Calculated properties

At the r2SCAN level, a (123) slab of Fe₅Ni₆Ga (#71) shows a surface energy per unit area of 2.08 J/m2.
At the r2SCAN level, WCo3 (P-6m2) shows a largest site-resolved magnetic moment of 1.98 μB, a volume magnetization μ0M of 0.00 T, an absolute value of the spin polarization at EF of 0.00 % and an energy by which FM order is favored over the best competing order of -5 meV per magnetic atom.